DFT results

Crystal  Space group  System  Theory  Remark  Result
hydroxylated α-quartz SiO2(0001) with 9.7 geminal silanols per nm²  -  etch step (*O)2Si(OH)2 + HF(g) + H2O(g) → (*O)SiF(OH)2 + *OH + H2O(g) (HF breaking the Si-O back bond, with H2O as the proton's relay), lateral cell area of 1.44 nm²  r2SCAN+rVV10  not checked against measurements  co-adsorption energy of both molecules before reaction (negative if bound) -1.08 eV; reaction energy (from the separated reactants to the separated products) 0.43 eV; reaction energy (from the separated reactants to the separated products, at the best site found) -0.32 eV; reaction energy (from the separated reactants to the adsorbed products, before desorption) -0.25 eV
gaseous TiCpH2⁻  -  triplet, anion of: (cyclopentadienyl)dihydridotitanium  ωB97X-D3(BJ)  -  zero-point energy 2.505 eV
Si-I  -  Al_{Si}-S_{Si} complex, charge 0, spin 1/2, about Cs symmetry, nucleus: Al with 3 Si at 2.41 to 2.42 Å and 1 S at 2.43 Å, part of the defect, 4.07 Å from the atom with the most spin  DD-PBE0 on HSE06 geometries  the isotropic part lacks core polarization  isotropic ²⁷Al hyperfine coupling a 0.70 MHz; axial ²⁷Al hyperfine coupling b (A∥ = a + 2b) 1.22 MHz
pyridine adsorbed on bare α-MoO3(010)  -  coverage 0.77 per nm², intact  RPBE-D3//r2SCAN+rVV10  -  adsorption energy (negative if bound) -0.31 eV
H adsorbed on clean Ir(111), coverage 7.9 nm⁻²  -  lateral cell area of 0.76 nm²  r2SCAN+rVV10  this method missed its lab check on level shifts  work function 5.51 eV; change in work function from the unmodified surface -0.13 eV
InSb  F-43m  (111) CTB, ortho-twin, ε∥ = −2% (biaxial), boundary spacing 34 Å  HSE06 on r2SCAN geometries  not checked against measurements  computed band gap without the fault 0.346 eV
Li-Si co-doped wurtzite GaN with 2.08% Li and 4.17% Si on the cation sites  -  σ = 0, monodomain, single SQS configuration, Ga45Si2LiN48  PBEsol  not checked against measurements  elastic constant C11 339 GPa; elastic constant C12 125 GPa; elastic constant C13 91 GPa; elastic constant C33 374 GPa; elastic constant C44 91 GPa
amorphous In-Ga-Zn oxide (In:Ga:Zn = 4:1:1)  -  In atom (bonded to 5 O; 3.55 Å from the defect) at interstitial H (charge -1; as a hydroxyl; nearest metals Zn at 2.5 Å, In at 2.8 Å, In at 2.8 Å, Ga at 3.0 Å and Ga at 3.1 Å)  r2SCAN  not checked against measurements; a learned potential made the glass; it may ionize in a larger cell; metals trap two of the electrons, and in HSE06 such forms are almost never as stable as charge +1; without the cell's charged background, about 0.2 eV higher per unit of positive charge; with the core hole its sign may differ  initial-state In 1s binding-energy shift (relative to its element's mean in the defect-free film) 0.32 eV; initial-state In 1s binding-energy shift (relative to the same atom without the defect) -0.02 eV